Simulation summary

* MgNiSi [P4/nmm]: r2SCAN formation energy -0.39 eV/atom